Computed values

polar orthorhombic (Pca21) HfO2 with Y on 6.25% of the cation sites and F on 3.12% of the anion sites (0 GPa, Hf30Y2O62F2 quasirandom supercell, single configuration, single domain, 1-axis on the long axis, 3-axis on the polarization vector as defined from cubic fluorite) was studied in DFT-PBEsol (remark: not checked against measurements), where its elastic stiffness constant C44 equals 88 GPa, its elastic stiffness constant C55 equals 87 GPa and its elastic stiffness constant C66 equals 125 GPa.

ZrO2:Ga (Pca2₁, 6.25% cation-site substitution, 1.56% of O sites vacant for charge balance) (film orientation (111), biaxial strain +2%, alloy model: one Zr30Ga2O63 SQS, domain state: single, tensor axes: 1 = long axis, 3 = P direction from the fluorite reference) was studied in DFT (LDA) (remark: not checked against measurements), where its elastic stiffness constant C44 equals 65 GPa, its elastic stiffness constant C55 equals 41 GPa and its elastic stiffness constant C66 equals 90 GPa.